Simulation summary

Ca2AgCd3As4 (space group P-3m1) by r²SCAN -> enthalpy of formation -0.7 eV atom⁻¹
Mg3Si4O11 (space group Pmma) by r²SCAN -> enthalpy of formation -3.0 eV atom⁻¹